First-principles data

- Cu (111), bare, reaction RuO4 → RuO3* + O* at a full inhibitor layer of HCOOH (bound by HCOOH → CHO2* + ½ H2; 6.7 per nm²), 1.48 nm² cell: rev-vdW-DF2//r2SCAN+rVV10 (remark: not checked against measurements; a surface atom is drawn up, over an unknown barrier; the inhibitors move aside, over an unknown barrier) reaction energy (from the separated reactants to the adsorbed products) -0.42 eV
- CrB-type molybdenum monoboride, r2SCAN structure, axes c < a < b: HSE06 + Boltzmann transport with a constant relaxation time (remark: the same calculation in r2SCAN missed its lab check on Hall coefficients for a constant mean free path) ordinary weak-field Hall coefficient at 295 K (negative if electron-like) (field along a) -0.704 ×10⁻¹⁰ m³/C, ordinary weak-field Hall coefficient at 295 K (negative if electron-like) (field along b) -0.795 ×10⁻¹⁰ m³/C, ordinary weak-field Hall coefficient at 295 K (negative if electron-like) (field along c) -1.92 ×10⁻¹⁰ m³/C, ordinary weak-field Hall coefficient at 295 K (negative if electron-like) (averaged over directions) -1.14 ×10⁻¹⁰ m³/C
- reaction Co(cyclo[CCHCHCHCH])(Cp)* → Co(Cp)* + cyclo[CCHCHCHCH]* on Co/Si-terminated CoSi(100): r2SCAN+rVV10//rev-vdW-DF2 (remark: this method puts whole depositions too far uphill; the slab's lower magnetic state isn't used) reaction energy (each species adsorbed separately) -0.34 eV
- freestanding Hf<sub>0.5</sub>Zr<sub>0.5</sub>O<sub>2</sub> membrane with (101) faces and 7 cation layers, derived from the monoclinic P21/c polymorph, Hf and Zr in alternate planes, bare: HSE06 on r2SCAN+rVV10 geometries (remark: not checked against measurements) surface energy (mean of both faces) 1.63 J/m², energy relative to the bulk monoclinic (P21/c) phase 599.4 meV per cation, magnitude of the difference between its faces' vacuum levels 0.01 eV
- gaseous W(CF3)F5, name: pentafluoro(trifluoromethyl)tungsten: r2SCAN-D4//ωB97X-D3(BJ) (remark: not checked against measurements) vertical ionization energy 11.68 eV, adiabatic ionization energy (the cation is rearranged) 9.55 eV, vertical electron affinity 2.31 eV, adiabatic electron affinity 3.25 eV, anion vertical detachment energy 3.84 eV
- melt-quenched amorphous InGaZnO<sub>4</sub> (quench rate 270 K/ps), O atom (bonded to 1 In, 1 Ga and 1 Zn; 2.61 Å from the defect) at interstitial H (charge -1; as H on metal; nearest metals Ga at 1.7 Å, Zn at 1.8 Å, Zn at 2.6 Å, In at 3.0 Å and Ga at 3.1 Å): LAK on r2SCAN geometries (remark: such values missed their lab check; a learned potential made the glass; usually not the lowest form at this charge) quadrupole coupling C_Q of ¹⁷O 4.83 MHz
- hexagonal wurtzite AlN with compensating cation and N vacancies at sublattice site fractions of 2.08% and 2.08% respectively, stress-free, Al47N47 cell, uniform polarization reversal through the layered hexagonal structure: r2SCAN (remark: not checked against measurements) switching barrier 181.5 meV per formula unit, energy of the reversed state relative to the start, with the dopants left in place -0.1 meV per formula unit
- TiRuSi (space group Pnma), r2SCAN structure, axes b < a < c: r2SCAN mean Fermi velocity 2.32 ×10⁵ m/s
- the gas-phase dissociative electron attachment e⁻ + PdH → Pd⁻ + H: B2GP-PLYP-D3(BJ)//ωB97X-D3(BJ) (remark: not checked against measurements) thermochemical threshold energy at 0 K 1.69 eV
- beta-Si3N4 (space group P63/m), Zn on Si's site, charge -2, no free-carrier scattering, 1e20 defects/cm³, averaged over directions: r2SCAN + T-matrix and Boltzmann transport (remark: this method missed its lab check on dopants that give free carriers; the defect's scattering is probably a little low; may not be converged in the phonon mesh; this method makes the pure crystal's conductivity far too high) lattice thermal conductivity at 200 K 113 W/(m K), lattice thermal conductivity at 400 K 61.8 W/(m K), lattice thermal conductivity at 600 K 44.9 W/(m K)
- parallel WS<sub>2</sub> bilayer at 50% of the in-plane displacement from AbA BcB to AbA CaC, at -2% biaxial strain, sites lettered from the bottom, anions in capitals: LDA (remark: not checked against measurements) energy relative to AbA BcB stacking 16.07 meV per unit cell, interlayer spacing between the facing atomic planes 3.115 Å
- rhombohedral aluminum fluoride, Mo<sub>i</sub> center, with the pure elements as reservoirs: HSE06 (remark: a lower state may be missing; a hybrid suits this metal reservoir poorly; not checked against measurements) formation energy with Fermi level in mid gap 6.06 eV, most stable charge with Fermi level in mid gap 2 e, formation energy with Fermi level at valence band top (charge +4) -9.59 eV, formation energy with Fermi level at valence band top (charge +3) -8.67 eV, formation energy with Fermi level at valence band top (charge +2) -4.48 eV, formation energy with Fermi level at valence band top (charge +1) 1.86 eV
- third transition state in the aqueous cleavage of the Si-O bond of SiF2-O in the ring SiF2O(SiH2O)2 (a cluster model of strained SiO2) by acid hydrolysis with H3O⁺, 3 further explicit waters, etchant at 1 mol/L, associative path; at this point: Si-O breaks and H transfer: ωB97M-V/SMD//B3LYP-D4 Si-O Wiberg bond order (bond to the leaving group) 0.25, intrinsic atomic orbital charge on the central Si 2.02 e, intrinsic atomic orbital charge on the leaving O -0.86 e
- amorphous Al<sub>2</sub>O<sub>3</sub> film surface with an areal OH density of 7.2/nm², isopropoxodimethylaluminium adsorbed on a full inhibitor layer of aniline (bound by aniline + OH* → C6H6N* + H2O; 4.5 per nm²), less one molecule per cell,, 1.11 nm² cell: ωB97M-V//r2SCAN+rVV10 (remark: not checked against measurements; one patch of a glass that a learned potential made; the slab has a lower form) molecular adsorption energy (negative if bound) -1.18 eV
- N on O's site in amorphous In-Ga-Zn oxide (In:Ga:Zn = 2:1:3), at an O site originally bonded to Zn at 1.85 Å, Zn at 2.10 Å, In at 2.15 Å: r2SCAN (remark: a learned potential made the glass; not checked against measurements, and a related check on crystals missed; one site in one model) reaction energy of filling the O vacancy (negative if favourable) (from ½N2, charge 0 when empty and -1 when filled, Fermi level at the conduction band minimum) 1.12 eV, reaction energy of filling the O vacancy (negative if favourable) (from ½N2, charge +2 when empty and -1 when filled, Fermi level at the conduction band minimum) 1.59 eV
- hexagonal Laves phase ZrOs<sub>2</sub>, r2SCAN structure: LAK + Boltzmann transport with a constant mean free path (remark: the same calculation in r2SCAN missed its lab check) ordinary weak-field Hall coefficient at 295 K (negative if electron-like) (field along a) 0.055 ×10⁻¹⁰ m³/C, ordinary weak-field Hall coefficient at 295 K (negative if electron-like) (field along c) -3.44 ×10⁻¹⁰ m³/C, ordinary weak-field Hall coefficient at 295 K (negative if electron-like) (averaged over directions) -1.11 ×10⁻¹⁰ m³/C
- amorphous TiO<sub>2</sub> film surface with an areal OH density of 4.1/nm², reaction [C6H5N]H* + Ru(EtCp)2 → [C6H5N]Ru(EtCp)* + EtCpH (Ru(EtCp)2 = bis(ethylcyclopentadienyl)ruthenium) at a full inhibitor layer of aniline (bound by aniline + OH* → C6H6N* + H2O; 2.7 per nm²), 1.46 nm² cell: r2SCAN+rVV10 (remark: not checked against measurements; one patch of a glass that a learned potential made; the separated products may be too high) reaction energy (from the separated reactants to the separated products) 1.37 eV
- the gas-phase reaction Co(CO)2(NO)(NH3) → Co(CO)(NO)(NH3) + CO: ωB97M-V//PBE0-D3(BJ) (remark: this method missed its lab check; the functionals disagree widely; spin-contaminated) bond dissociation enthalpy at 298 K 98.8 kJ/mol, Gibbs energy of reaction at 298 K and 1 bar 52 kJ/mol, Gibbs energy of reaction at 500 K and 1 bar 20 kJ/mol, Gibbs energy of reaction at 700 K and 1 bar -12 kJ/mol
- neutral C atom interacting with a neutral K atom in vacuum, lowest electronic state found: scalar-relativistic r2SCAN highest occupied orbital energy (1.4 Å apart) -3.30 eV, highest occupied orbital energy (1.5 Å apart) -3.11 eV, highest occupied orbital energy (1.6 Å apart) -2.96 eV, highest occupied orbital energy (1.8 Å apart) -2.93 eV, highest occupied orbital energy (2 Å apart) -3.22 eV, highest occupied orbital energy (2.2 Å apart) -3.37 eV
- hydrogen interstitial defect in a-Ga-Zn-O, Ga/Zn = 1/2, charge +1, as a hydroxyl whose O is bonded to Ga at 2.04 Å, Zn at 2.08 Å, with the next O 2.01 Å from H: r2SCAN (remark: a learned potential made the glass; this method's wavenumbers just missed their lab check) harmonic O-H stretch wavenumber 3472 cm-1, O-H bond length 0.979 Å, Bader charge of H 0.59 e
- CH<sub>2</sub>C(O)CHCO* on Ru(0001): RPBE//rev-vdW-DF2 (remark: the same calculation in rev-vdW-DF2 missed its lab check) formation energy (against CH4(g), H2O(g) and H2(g)) 5.71 eV
- reaction Al(CH3)2Cl* → Al(CH3)2* + Cl* on Al-terminated θ-CuAl2(001) precovered with 6.8 CH3 per nm², 1.46 nm² cell: harmonic transition-state theory on optB88-vdW//rev-vdW-DF2 (remark: the same calculation in rev-vdW-DF2 missed its lab check on clean surfaces' barriers; the surface itself rearranges; the layer rearranges into a higher form than its reference, and a lower one may exist; the saddle is mainly another motion than the bond's breaking) log10 of the forward rate constant in s⁻¹ (200 °C) -0.6, log10 of the forward rate constant in s⁻¹ (300 °C) 1.4, log10 of the forward rate constant in s⁻¹ (400 °C) 2.8, log10 of the backward rate constant in s⁻¹ (300 °C, per site at unit coverages) 8.8, log10 of the reaction probability per collision from the gas (300 °C, if the layer doesn't block it) -10.0
- a single Mo adatom at a close-packed step, with Ta in every second site of its edge, of Mo(110): r2SCAN+rVV10 (remark: this method missed its lab check on metal adatoms; the slab's magnetism may be an artefact; the added element's arrangement is assumed) adsorption energy at the step's foot, from the free atom (negative if bound) -5.551 eV
- a shorted capacitor of tetragonal (P4mm) KNbO3 (001) between TiC(001) electrodes, 17 cation planes thick, ending in KO, rock-salt TiC strained to fit the film, abrupt single-domain model, planes counted from the interface that the polarization points away from: r2SCAN+rVV10 (remark: not checked against measurements; the electrode is strained by up to 8.1%) out-of-plane polar cation-anion offset in cation plane 7 0.04 Å, out-of-plane polar cation-anion offset in cation plane 8 0.08 Å, out-of-plane polar cation-anion offset in cation plane 9 0.04 Å, out-of-plane polar cation-anion offset in cation plane 10 0.07 Å, out-of-plane polar cation-anion offset in cation plane 11 0.04 Å, out-of-plane polar cation-anion offset in cation plane 12 0.06 Å
- am-HfO<sub>2</sub> with a surface OH concentration of 6.7 per nm², surface Hf atom (bonded to 6 O, and to O of the adsorbate; 2.3 Å below the adsorbate-free surface's top heavy atom; one of 2 alike) beside intact adsorbed butanal, coverage 0.84 per nm²: PBEsol ΔSCF on r2SCAN+rVV10 geometries (remark: its lab check passed, but had no case like this; one small patch, and a learned potential made the glass; a bond of the surface opens; less sure for a transition metal in a compound) core-level Hf 4f7/2 binding-energy shift (relative to the substrate's own line) 0.42 eV
- an isolated pair of neutral C and Ir atoms, lowest electronic state found, head-on collision, by centre-of-mass energy: scalar-relativistic r2SCAN (remark: not checked against measurements; lacks spin-orbit coupling, which matters here) distance of closest approach (at 1 eV) 1.262 Å, distance of closest approach (at 3 eV) 1.231 Å, distance of closest approach (at 10 eV) 1.151 Å, distance of closest approach (at 30 eV) 1.022 Å, distance of closest approach (at 100 eV) 0.834 Å
- gas-phase reaction Co(acac)3 → Co(acac)2 + acac, acac: acetylacetonato: PBE0-D3(BJ) (remark: not checked against measurements; the functionals disagree widely) bond dissociation enthalpy at 298 K 153.3 kJ/mol, reaction entropy at 298 K and 1 bar 258 J/(mol K)
- zinc-blende indium phosphide (space group #216), Bi<sub>In</sub> center, neutral, 1e20 defects/cm³, 300 K, relaxation-time approximation: HSE06 (partly with r2SCAN force constants) + T-matrix and Boltzmann transport (remark: the same calculation in r2SCAN missed its lab check; from a small supercell, whose images affect the defect strongly) phonon frequency (below which 50% of the heat is carried) 1.2 THz, phonon mean free path (below which 50% of the heat is carried) 210 nm
- SiH<sub>3</sub>Cl adsorbed on NiSi(111) exposing both Ni and Si atoms: optB88-vdW//rev-vdW-DF2 (remark: the same calculation in rev-vdW-DF2 missed its lab check) adsorption energy (negative if bound) -0.41 eV, formation energy (against SiH4(g), HCl(g) and H2(g)) -1.20 eV
- gaseous aluminium trichloride dimer (Al2Cl6), Cl atom (bonded to Al; one of 4 alike), isolated molecule: r2SCAN on r2SCAN+rVV10 geometries Bader charge of Cl (ground state) -0.78 e, Bader charge of Cl (with the core hole, counting its charge) 0.05 e
- amorphous GeS<sub>2</sub> network, reaction S-S + HF → S-F + H-S of one molecule with one S-S bond, at one 2.06 Å bond picked for a low transition state, with the attacked S bonded to 2 S, and the leaving S to 1 S and 1 Ge at an angle of 96° to the bond: r2SCAN+rVV10 (remark: a learned potential made the glass) zero-point correction to the energy of the molecule beside the bond before it reacts (relative to the free gas and the empty glass) 0.04 eV, zero-point correction to the reaction energy (from the free gas and the empty glass) 0.02 eV
- oxygen interstitial defect in a-In-Zn-O, In/Zn = 2/1, at a site where it rests at charge 0 as a peroxide ion, with O bonded to In at 2.18 Å, In at 2.28 Å, In at 2.38 Å, In at 2.59 Å, and O bonded to In at 2.23 Å, In at 2.33 Å, In at 2.49 Å: HISS (remark: a learned potential made the glass; not checked against measurements, and a related check on crystals missed; one site in one model) transition level below conduction band (0/-2) 1.08 eV, transition level above valence band (0/-2) 1.69 eV